Computed values

## hexagonal zinc oxide in P63mc, No. 186, hexagonal wurtzite, shear plane (10-11), shear direction [-12-10], cell otherwise free to deform
DFT (r2SCAN) results
min. Zn-O distance at max. stress (neighbors defined at zero strain): 1.98 angstrom
longest Zn-O distance at maximum stress among pairs that are neighbours in the undeformed lattice: 2.00 angstrom

## amorphous SiO2 with 4.1 OH per nm², C atom (in a molecule with no bond to the surface; bonded to 3 H and Si; one of 6 alike) of intact adsorbed SiMe3(NHSiMe3), coverage 0.69 per nm²
r2SCAN ΔSCF on r2SCAN+rVV10 geometries results
remark: not checked against measurements; one small patch, and a learned potential made the glass; the surface is metastable, as it has a lower form
core-level C 1s binding-energy shift (relative to C bonded to 3 H and Si in gaseous SiMe3(NHSiMe3)): -0.29 eV
initial-state part of the C 1s shift (relative to C bonded to 3 H and Si in gaseous SiMe3(NHSiMe3)): 0.26 eV
final-state (screening) part of the C 1s shift (relative to C bonded to 3 H and Si in gaseous SiMe3(NHSiMe3)): -0.55 eV

## bulk GaAs (F-43m) in which S substitutes for 6.25% of the As (N_S = 1.4×10²¹ cm⁻³), periodic charge-neutral doping, pristine r2SCAN lattice constants, SOC not included
TASK on r2SCAN geometries results
remark: the same calculation in HSE06 missed its lab check
computed ΔEg on doping (host-like band edges): -0.096 eV

## Pca2_1 HfO2 (101) slab in vacuum (8 cation layers), polar axis [001], coverage of 3 H2O per 36 Å² on each face, with 1 H⁺ per 36 Å² shifted from the positive face to the negative face
r2SCAN+rVV10 results
remark: not checked against measurements
mean QTAIM charge of the cations in cation plane 1 from the surface at the positive end of the polarization: 2.66 e
mean QTAIM charge of the cations in cation plane 2 from the surface at the positive end of the polarization: 2.67 e
mean QTAIM charge of the cations in cation plane 3 from the surface at the positive end of the polarization: 2.66 e
mean QTAIM charge of the cations in cation plane 4 from the surface at the positive end of the polarization: 2.66 e
mean QTAIM charge of the cations in cation plane 5 from the surface at the positive end of the polarization: 2.66 e
mean QTAIM charge of the cations in cation plane 6 from the surface at the positive end of the polarization: 2.66 e

## dissociation of adsorbed Si2Cl6 into adsorbed SiCl2SiCl3 and adsorbed Cl on the Si-terminated (021) surface of C49-TiSi2 (indexed with a < c < b)
harmonic transition-state theory on rev-vdW-DF2 results
remark: this method missed its lab check on barriers
log10 of the rate constant of the forward reaction in s⁻¹ at 200 °C: 8.0
log10 of the rate constant of the forward reaction in s⁻¹ at 300 °C: 8.8
log10 of the rate constant of the forward reaction in s⁻¹ at 400 °C: 9.3
log10 of the reverse rate constant in s⁻¹ at 300 °C, per site at unit coverages: -1.7
log10 of the reaction probability per incident gas molecule at 300 °C: -4.5

## amorphous indium gallium zinc oxide with an atomic ratio of In:Ga:Zn = 1:1:4, O atom (bonded to 1 In, 1 Ga and 2 Zn at 1.89 to 2.17 Å), undefected host, quenched structure no. 3
DFT (r2SCAN) results
remark: such values missed their lab check; a learned potential made the glass
electric quadrupole coupling constant C_Q of the O-17 nucleus: -2.87 MHz
EFG tensor asymmetry: 0.15

## gaseous ZnCpMe, name: (cyclopentadienyl)(methyl)zinc
B2GP-PLYP-D3(BJ)//ωB97X-D3(BJ) results
remark: not checked against measurements
VIE: 8.64 eV
adiabatic ionization energy (rearranged cation): 8.10 eV

## w-aluminum nitride, As–vacancy complex (As(N)–V(N)), at the energy minimum of the migration path
DD-r2SCAN results
remark: a rival form or path lies close; not checked against measurements
lowest principal value of the defect elastic dipole, q = +1, Fermi energy at the valence-band maximum (expansion positive): 19.4 eV
elastic dipole P_mid (intermediate eigenvalue, positive for outward expansion of the crystal), charge +1, EF = VBM: 19.9 eV
largest principal value of the elastic dipole tensor in charge state +1 with the Fermi level at the VBM (positive for lattice expansion): 25.4 eV

## single Ir atom on free-standing ML 1H-WSe2 with a pair of nearest-neighbour vacant Se columns
rev-vdW-DF2 on r2SCAN+rVV10 geometries results
remark: the same calculation in r2SCAN+rVV10 missed its lab check
E_bind at the most favourable binding site, free-atom reference, positive when bound: 6.57 eV
ΔE at the most stable site, relative to an adatom on the defect-free sheet: -3.74 eV

## CH3OH(ads) on Ir(211)
detailed balance with unit sticking on r2SCAN+rVV10//rev-vdW-DF2 results
remark: the same calculation in rev-vdW-DF2 missed its lab check on binding energies
log10(kd/s⁻¹) for desorption at 200 °C: 5.0
log10(kd/s⁻¹) for desorption at 300 °C: 6.8
log10(kd/s⁻¹) for desorption at 400 °C: 8.1

## amorphous InGaZnO4 of low density (5.24 g/cm³), In atom (bonded to 5 O; 3.67 Å from the defect) at interstitial H (charge -1; as H on metal; nearest metals Ga at 1.6 Å, Ga at 1.8 Å, Ga at 2.6 Å, Zn at 2.7 Å and Zn at 3.4 Å)
DFT (r2SCAN) results
remark: such values missed their lab check, which had only other elements; a learned potential made the glass; usually not the lowest form at this charge
¹¹⁵In quadrupole coupling C_Q (eQV_zz/h): -292 MHz
EFG tensor asymmetry: 0.09

## CH2C(O)CHC(CH)O(ads) on Mo(111)
rev-vdW-DF2 results
adsorbate net charge from Bader charge analysis: -2.10 e
ΔΦ (after minus before adsorption) at one adsorbate per 1.2 nm²: 0.11 eV
top harmonic vibrational frequency of the adsorbed species: 2990 cm⁻¹

## 6-atom nickel cluster on oxygen-covered Ru(0001) (1/4 monolayer, hcp hollows, 2×2), lowest-energy 3D or upright configuration
r2SCAN+rVV10 results
remark: the program warned about an electronic state; the slab's magnetism may be an artefact
shortest intracluster Ni–Ni distance: 2.22 angstrom
distance to the nearest surface O atom: 1.91 angstrom
Bader charge transfer from the cluster to the support (positive when the cluster loses electrons): 0.94 e
net Hirshfeld spin moment of the cluster: 4.7 μ_B
cluster adhesion energy referenced to the unrelaxed gas-phase cluster in its supported shape (positive means bound): 10.82 eV

## bare anatase TiO2(101), ordered monolayer of the thiol C11H24S (R-SH → RS* + H*, R = undecyl, H* on a surface anion)
BEEF-vdW on rev-vdW-DF2 geometries results
remark: not checked against measurements; a small difference, which magnifies errors; at one density or more, protons moved, so the layer isn't quite the equation's product
energy change per molecule added on taking the packing density from 2.58 to 3.45 per nm² (negative if energy is released): -0.6 eV
energy change per molecule added on taking the packing density from 3.45 to 5.17 per nm² (negative if energy is released): -0.4 eV

## gas-phase reaction HF + cyclo[OSiH2OSiH2] → HOSiH2OSiH2F, second reactant: a molecular model of a siloxane ring of two Si; surface modeled: silica
r2SCAN-D4//ωB97X-D3(BJ) results
remark: not checked against measurements
ΔH‡(298 K) relative to separated reactants on the singlet surface: 14.6 kJ mol⁻¹

## Ca-doped polar orthorhombic ZrO2 (Pca2₁) with Ca on 3.12% of cation sites and charge-compensating vacancies on 1.56% of O sites, (111)-oriented film, ε = +1% (biaxial), one Zr31CaO63 special quasirandom structure, monodomain, x1 along the long cell axis, x3 along P referenced to fluorite
r2SCAN+rVV10 results
clamped-ion contribution to the piezoelectric constant e33: 0.61 C m⁻²
ionic contribution to the piezoelectric coefficient e33: -1.95 C m⁻²
clamped-ion C33: 407 GPa

## N on O's site in amorphous In-Ga-Zn oxide (In:Ga:Zn = 5:1:3), at an O site originally bonded to Ga at 1.92 Å, Zn at 2.14 Å, In at 2.26 Å, In at 2.28 Å, Fermi level at the conduction band minimum, against ½N2 and ½O2
hybrid DFT (HSE06) results
remark: a learned potential made the glass; not checked against measurements, and a related check on crystals missed; a single hole may be bound too weakly; one site in one model
charged-state formation energy (q = 0): 4.86 eV

## Si(001)-(2×1) slab with the remaining surface sites passivated by hydrogen, band of the antisymmetric stretch of H bonded to B and Si (mixed with the symmetric stretch of H bonded to B and Si; one mode per cell) at the reacting site after the step B2H6(g) → BH3* + BH3(g) (at the two atoms of one dimer (bare Si and bare Si)), A_cell = 2.4 nm²
r2SCAN+rVV10 results
remark: the product may have lower forms
contrib. of named motion to band: 55 %

## single Zn atom on S-deficient freestanding monolayer 1T-PtS2, with a closest pair of S atoms removed from the top and bottom surfaces, adsorption minimum, periodically repeated 46-atom sheet
HSE06+rVV10 on r2SCAN+rVV10 geometries results
E_HOMO vs. vacuum level on the side with the atom: -6.01 eV
E_LUMO − E_vac (atom side): -4.88 eV

## sapphire (alumina), N–H complex (N(O)–H(i)), most stable configuration of each charge state
HSEsol results
remark: the supercell may bias an open shell's anisotropy; not checked against measurements
dΔE_f/dε for (001) in-plane biaxial strain (positive in tension), q = +1, εF = 0 at the VBM: 34 meV/%
dE_f/dε for uniaxial stress ∥ [100] (ε > 0 in tension, q = +1, EF = E_VBM, min. over orientations): -11 meV/%
max ∂E_form/∂ε for [100] uniaxial stress, tension positive, maximum taken over orientations, charge state q = +1, εF = VBM: 26 meV/%

## amorphous hydrogenated silicon carbide (a-SiC:H) containing 42 at.% hydrogen (Si40C44H60 model), reaction Si-Si + H2 → Si-H + H-Si of one molecule with one Si-Si bond, at one representative 2.41 Å bond, attacked Si coordinated to 3 C and 1 Si, leaving Si coordinated to 3 C and 1 Si at 100°, 104° and 118° to that bond
PBE0-D3(BJ) on r2SCAN+rVV10 geometries results
remark: not checked against measurements; the glass is a bond-switching model; other bonds change too; the molecule is no longer intact at the start
pre-reaction complex (PRC) formation energy from the free gas molecule and the empty glass host: 1.66 eV

## H3O⁺-assisted Si–O bond scission by HF in the gallium silicate cluster Si(OH)3-OGa(OH)2(H2O) in water, reactants plus 3 explicit H2O, preformed etchant complex conc. 1 M, associative mechanism
r2SCAN-D4/SMD//B3LYP-D4 results
remark: this method missed its lab check; the metal has fewer neighbors than in many solids, so may react far more easily than its film; the metal may hold too few waters; forms with a further bridge, which can be much lower, were left out
ΔG‡ at 25 °C (maximum rise in G from the reactants or any prior minimum): 51.7 kJ mol⁻¹
log10 k (Eyring, per bond, k in s⁻¹, 25 °C, 1 M preassociated etchant): 3.7

## Cr-doped tetragonal (P42/nmc) Hf0.5Zr0.5O2 with Cr on 18.8% of cation sites and compensating vacancies on 4.69% of O sites, zero stress, one Hf13Zr13Cr6O61 special quasirandom structure (SQS)
r2SCAN+rVV10 results
remark: not checked against measurements; the tetragonal cell is distorted, and is tetragonal only on average
Hill bulk modulus, BH: 187 GPa
shear modulus (Voigt–Reuss–Hill average): 68 GPa

## oxygen atom transfer between MoOF4 and CO to give MoF4 and CO2 in the gas phase
ωB97X-D3(BJ) results
length of the reacting Mo–O bond in the first reactant: 1.63 angstrom
MBO(Mo–O) for the reacting bond in the first reactant: 2.07
Hirshfeld charge of Mo in the first reactant: 1.13 e

## gaseous CaCl, name: calcium monochloride
ωB97X-D3(BJ) results
calcium–chlorine distance: 2.428 angstrom

## reaction RuF(CO)3(g) + e⁻ → Ru(CO)3(g) + F⁻(g)
PBE0-D3(BJ)//ωB97X-D3(BJ) results
remark: not checked against measurements
thermochemical threshold at 0 K: 0.91 eV

## B20 RhSi in P213, r2SCAN structure
DFT (r2SCAN) results
mean Fermi velocity vF: 3.32 ×10⁵ m/s

## Co replacing Si at the coincidence-lattice interface between Si-terminated CoSi2(111) and N-terminated TaN(0001) in the WC structure, one antisite atom per 0.86 nm², 7:12 coincidence of surface cells, 10.9° rotation, TaN strained by -2.2% and -2.2%
RPBE results
remark: the same calculation in r2SCAN missed its lab check; an idealized interface, with no sites tried inside the TaN; a lower structure may exist; the clean interface may be only metastable; the conductor would break within itself first; the fracture surfaces are metastable
work-of-separation change per antisite atom, Rice–Wang, CoSi2 fracture surface (embrittling if negative): -0.55 eV

## polar orthorhombic (Pca21) Hf0.25Zr0.75O2 with Ge on 3.12% of the cation sites, stress-free, one quasi-random Zr24Hf7GeO64 cell, single domain, axis 1 the long one and 3 along the polarization as counted from fluorite
r2SCAN+rVV10 results
remark: not checked against measurements
elastic stiffness coefficient c44 (Voigt notation): 86 GPa
elastic stiffness coefficient c55 (Voigt notation): 82 GPa
elastic stiffness coefficient c66 (Voigt notation): 120 GPa

## aqueous conversion of [In(HCO3)(OH)(H2O)4]⁺ (octahedral, singlet, ligand bound by 1 O, protonated at O) to [In(HCO3)(OH)(H2O)5]⁺ (capped trigonal prismatic, singlet, ligand bound by 1 O, protonated at O), balanced by liquid water; ligand, in any protonation state: carbonate
ωB97M-V/SMD//B3LYP-D4 with 12 explicit outer waters and a learned potential's vibrations results
remark: not checked against measurements; unsure by about 10 kJ/mol
ΔG° at 25 °C: 23.0 kJ mol⁻¹

## layered hexagonal Al0.67Sc0.33N alloyed with Ga (16.7% of the cation sublattice), flat layers imposed, in-plane cell vectors of the wurtzite phase's (0001) plane scaled by -3% biaxial strain, one special quasi-random Al24Sc16Ga8N48 cell
r2SCAN+rVV10 results
CN_eff(Al): 3.2
average bond distance of Al to its bonded neighbors: 1.786 angstrom
CN_eff(Sc): 3.9
average bond distance of Sc to its bonded neighbors: 1.994 angstrom
CN_eff(Ga): 3.0
average bond distance of Ga to its bonded neighbors: 1.808 angstrom

## gas-phase oxidative addition IrCp(CO) + H2 → IrH2Cp(CO)
ωB97M-V//ωB97X-D3(BJ) results
remark: this method missed its lab check on transition metals' reaction enthalpies; strong spin-orbit coupling is left out
enthalpy of reaction at 298 K: -249.2 kJ mol⁻¹
molar Gibbs energy change on reaction at 100 °C and a pressure of 1 bar: -197.5 kJ mol⁻¹
molar Gibbs energy change on reaction at 200 °C and a pressure of 1 bar: -183.2 kJ mol⁻¹
molar Gibbs energy change on reaction at 300 °C and a pressure of 1 bar: -168.7 kJ mol⁻¹
molar Gibbs energy change on reaction at 400 °C and a pressure of 1 bar: -154.2 kJ mol⁻¹